First-principles data

[r²SCAN] potassium titanium tin oxide K2Ti2Sn2O7 (P-3m1): formation enthalpy = -2.5 eV per atom